| compound | space group | system | theory | binding energy of one added H atom [eV] | volume that one added H atom takes up [Å³] | change of the cell's net moment with one H atom added [μB] |
|---|---|---|---|---|---|---|
| ZrSc2N3 | Immm | hydrogen interstitial | DFT (r2SCAN) | -1.59 | 2.9 | 0.00 |